Computed values

glassy HfSiO$_4$, reaction Si-O + H2S → Si-SH + H-O of one molecule with one Si-O bond, at one 1.63 Å bond picked for a low transition state, with the attacked Si bonded to 4 O, and the leaving O to 1 Si and 1 Hf at an angle of 121° to the bond, with the molecule beside it, before it reacts | r2SCAN+rVV10 (remark: a learned potential made the glass; other bonds change too) | internuclear distance r between the attacked silicon and the leaving oxygen 1.63 angstrom | r(Si_attacked–S_molecule) 3.58 angstrom | d(S_molecule–H_transferred) 1.35 angstrom | r(leaving O···transferred H) 2.62 angstrom
low-density amorphous SiO$_2$ network, reaction Si-O + NH3 → Si-NH2 + H-O of one molecule with one Si-O bond, at one 1.63 Å bond picked for a low transition state, with the attacked Si bonded to 4 O, and the leaving O to 2 Si at an angle of 125° to the bond, with the molecule beside it, before it reacts | r2SCAN+rVV10 (remark: the glass is a bond-switching model) | internuclear distance r between the attacked silicon and the leaving oxygen 1.68 angstrom | r(Si_attacked–N_molecule) 2.00 angstrom | d(N_molecule–H_transferred) 1.02 angstrom | r(leaving O···transferred H) 2.59 angstrom